First-principles data

gas-phase ion-pair formation e⁻ + GeMeI → GeMe⁺ + I⁻ + e⁻ by ωB97M-V//ωB97X-D3(BJ) (remark: not checked against measurements) => reaction threshold energy from thermochemistry at 0 K 6.77 eV
α-cristobalite SiO2(101) with 4.9 Q3 silanols per nm², etch step (*NH)(*O)2SiF + H(g) → (*O)2SiHF + *NH• (H• breaking the Si-N back bond, from the Si side; NH in place of one of the site's O neighbours), periodic surface cell, 1.63 nm² in area by r2SCAN+rVV10 (remark: this method missed its lab check on barriers; semilocal DFT tends to lower or remove radicals' barriers; the product is barely a minimum; the saddle may be that of another motion) => reverse activation barrier, Ea,rev 0.03 eV
AlCl3 adsorbed on the bare (111) facet of Ni, non-dissociative adsorption, θ = 1.20 nm⁻² by r2SCAN+rVV10 (remark: this method missed its lab check; counts from the monomer, though the vapour can be largely dimers; at best metastable, as a reacted form is lower in r2SCAN+rVV10) => ΔE_ads (negative means binding) -2.21 eV
decomposition of chemisorbed or physisorbed SiCl3CH2CHCH2 to surface-bound SiCl2CH2CHCH2 and Cl on Co/Si-terminated CoSi(100) by r2SCAN+rVV10//rev-vdW-DF2 (remark: the same calculation in rev-vdW-DF2 missed its lab check; DFT didn't follow the whole path; the slab's lower magnetic state isn't used) => ETS − E(gas-phase reactant) -1.56 eV
amorphous InGaO_x (In/Ga = 1/2), O atom (neighbours Ga at 1.81 Å (which has 5 O), Ga at 1.87 Å (5 O), In at 2.05 Å (7 O)), melt-quench model no. 1, without defects by r2SCAN (remark: not checked against measurements; a learned potential made the glass) => initial-state ΔBE(O 1s) vs. the O mean in the defect-free film -0.47 eV
acetic acid adsorbed on fluorinated monoclinic ZrO2(-111), with 18.0 F per nm², non-dissociative adsorption, θ = 0.75 nm⁻² by r2SCAN+rVV10 (remark: not checked against measurements; the surface is metastable, as it has a lower form; a bond of the surface opens) => ΔE_ads (negative means binding) -1.44 eV
gas-phase protolysis MoH2Cp2 + CH3OH → MoH2(CH3O)Cp + CpH by PBE0-D3(BJ)//ωB97X-D3(BJ) (remark: the same calculation in ωB97M-V missed its lab check on transition metals' reaction enthalpies) => heat of reaction ΔH at 298 K 149.0 kJ mol⁻¹
amorphous In-Ga-Zn oxide (In:Ga:Zn = 1:1:4), H atom (of a hydroxyl; nearest O at 1.004 and 1.61 Å; its O has In at 2.27 Å (which has 6 O), In at 2.32 Å (6 O), In at 2.44 Å (5 O)) at interstitial H (charge -1; as a hydroxyl; nearest metals Ga at 2.5 Å, In at 2.5 Å, In at 2.6 Å, In at 2.7 Å and Zn at 2.8 Å) by HSE06 on r2SCAN geometries (remark: such values missed their lab check, which had only other elements; a learned potential made the glass; it may ionize in a larger cell; metals trap two of the electrons, and in HSE06 such forms are almost never as stable as charge +1; includes a lasting rearrangement of the glass) => ²H quadrupolar coupling constant (C_Q) 0.180 MHz, asymmetry parameter of the nuclear quadrupole interaction 0.09
regular Si-Si bond with added 2 F near the interface of Si4O5N2 on Si(001), d_int = 1.0 Å (in Si, from interface #1) by r2SCAN (remark: one site in one model; not checked against measurements) => EB (positive = exothermic binding) from 2 atomic F, same charge 0 on both sides of the reaction 9.56 eV, binding energy (positive if bound) relative to 2 free F atoms (Fermi level at the VBM of Si) 9.56 eV, binding energy (positive if bound) relative to 2 free F atoms (Fermi level at mid-gap of Si) 9.56 eV, binding energy (positive if bound) relative to 2 free F atoms (Fermi level at the CBM of Si) 9.56 eV
[Sn(OH)4(H2O)2](aq) + C5H8O2 ⇌ [Sn(C5H7O2)(OH)3(H2O)](aq) + 2 H2O, ligand, in any protonation state: acetylacetonate by r2SCAN-D4/SMD//B3LYP-D4 with 12 explicit outer waters (remark: not checked against measurements, and ωB97M-V/SMD's mean absolute error on binding constants is 1.8 log units) => base-10 logarithm of the equilibrium constant at 25 °C 6.1
adsorbate-free W(110) surface, ordered monolayer of the alkyne C8H6 (R-C≡CH → RCC* + ½ H2, R = phenyl), molecular coverage 4.72 nm⁻², 2 per periodic cell by rev-vdW-DF2 (remark: this kind of calculation missed its lab check; such changes were mostly too negative) => overlayer-induced change in work function ΔW -1.06 eV
gaseous ReO3, name: rhenium trioxide by ωB97M-V//ωB97X-D3(BJ) => Re 5d component of the MO emptied upon vertical ionization 47 %, Re 6s component of the MO emptied upon vertical ionization 25 %, O 2p component of the MO emptied upon vertical ionization 23 %, hole-orbital weight outside the occupied free-atom shells (vertical ionization) 5 %, r_rms of the orbital vacated on vertical ionisation 1.4 Å
defect complex V_O + 2 F near the heterointerface of an amorphous HfO2 film on amorphous In2O3, distance from interface 1 into the amorphous In2O3: 1.3 Å by r2SCAN (remark: one site in one model; a nearby site is lower; a lower state of another sort isn't counted; a lower structure may be missing; not checked against measurements) => energy released on binding 2 free F atoms, for EF = E_VBM of amorphous In2O3 5.84 eV, energy required to remove 2 F as free atoms, with EF at the mid-gap of amorphous In2O3 6.97 eV, binding energy of 2 F relative to free atoms (positive = bound), with the Fermi level at the conduction band minimum of amorphous In2O3 8.09 eV
amorphous InGaZnO4 (cooled at 3 K/ps), In atom (neighbours O at 2.13, 2.13, 2.22 and 2.28 Å; H at 1.77 Å; nearest metal Zn at 3.19 Å; 1.77 Å from the defect) at an O vacancy holding one H (charge -1; as H on metal; the missing O was bonded to 1 In, 1 Ga and 2 Zn; nearest metals Ga at 1.7 Å, Zn at 1.9 Å, In at 2.4 Å, Zn at 2.5 Å and Ga at 3.5 Å) by r2SCAN ΔSCF (remark: not checked against measurements; a learned potential made the glass; it may ionize in a larger cell; metals trap two of the electrons, and in HSE06 such forms are almost never as stable as charge +1; without the cell's charged background, about 0.2 eV higher per unit of positive charge) => In 3d core-level binding energy shift relative to the In average in the defect-free film -0.21 eV
zinc-blende Si0.5Ge0.5, point defect C_{i}, atomically ordered alloy, minimum-energy site along the migration pathway by PBEsol (remark: not checked against measurements) => relaxation volume in charge state 0 8.7 Å³
SiH2 on Ir(111) bearing a (2×2) quarter layer of O at fcc sites, non-dissociative adsorption, θ = 0.98 nm⁻² by rev-vdW-DF2 (remark: at best metastable, as a reacted form is lower in r2SCAN+rVV10; a bond of the surface opens) => shortest interfacial Si-Ir bond, adsorbate Si to substrate Ir 2.36 Å
NH2/NH3-terminated AlN(0001), with NH2 on 3/4 and NH3 on 1/4 of the topmost Al atoms, reaction N-H* + MoF6 → N-MoF5* + HF, cell footprint 1.00 nm², gas pressure set to 10 Pa by transition-state theory on rev-vdW-DF2//r2SCAN+rVV10 (remark: this method missed its lab check on sticking probabilities; a lower path may exist; a proton moves first, over the path's highest saddle; includes a surface proton's move; other bonds change too; the polar slab has an unscreened field) => Arrhenius activation energy Ea with the adsorbed state as initial state, T = 250 °C 0.38 eV, log10[k(250 °C)/s⁻¹] for the adsorbed precursor state reacting 9.7
gaseous WF5, name: tungsten pentafluoride by ωB97X-D3(BJ) => center-to-ligand d_min(W–F) 1.814 Å, longest W–F distance from the central atom to a ligand 1.888 Å, smallest fluorine–tungsten–fluorine angle 90 degrees, widest F–W–F angle 180 degrees
the reaction CH2NH* → CH2* + NH* on Al-terminated γ-TiAl(110) by rev-vdW-DF2 (remark: this method missed its lab check) => activation energy (Ea) relative to the adsorbed reactant state 0.64 eV, ETS − E(gas-phase reactant) -1.00 eV
amorphous In2O3, In atom (bonded to 5 O; 3.54 Å from the defect) at interstitial H (charge -1; as a hydroxyl; nearest metals In at 2.6 Å, In at 2.7 Å, In at 2.7 Å, In at 3.2 Å and In at 3.2 Å) by HSE06 on r2SCAN geometries (remark: such values missed their lab check, which had only other elements; a learned potential made the glass; it may ionize in a larger cell; metals trap two of the electrons, and in HSE06 such forms are almost never as stable as charge +1; includes a lasting rearrangement of the glass) => ¹¹⁵In NQCC (C_Q) 323 MHz
isolated Mo adatom at the B-type step (triangular microfacet) on Ru(0001) by transition-state theory on PBEsol (remark: the same calculation in r2SCAN+rVV10 missed its lab check on barriers) => jump rate per path over the step edge to the lower terrace at 25 °C 3.8e-05 s⁻¹, jump rate per path over the step edge to the lower terrace at 100 °C 0.094 s⁻¹, jump rate per path over the step edge to the lower terrace at 250 °C 690 s⁻¹, jump rate per path over the step edge to the lower terrace at 400 °C 96000 s⁻¹
H_i in a-Ga-Zn-O (Ga:Zn = 5:1), model 7 (174 atoms/cell) by HISS + transition-state theory with r2SCAN prefactors (remark: a learned potential made the glass; the activation energy is too high, to judge by measurements) => Ea from an Arrhenius fit of the defect diffusivity over 100–400 °C, charge state +1 1.36 eV, log₁₀(D₀ / cm² s⁻¹) for charge state +1, 100–400 °C -1.2
HfSiO4 [I41/amd], F on O's site next to interstitial H, charge 0, atom: Si with 1 H at 1.45 Å, 3 O at 1.64 to 1.65 Å and 1 F at 2.10 Å, 1.5 Å from the defect by r2SCAN => ground-state partial charge on silicon from Bader analysis 3.08 e, defect-induced change in the Bader charge on silicon -0.11 e
gas-phase dissociative electron attachment e⁻ + Hf(NMe2)4 → Hf(NMe2)3⁻ + NMe2 by PBE0-D3(BJ)//ωB97X-D3(BJ) (remark: not checked against measurements) => reaction threshold energy from thermochemistry at 0 K 3.85 eV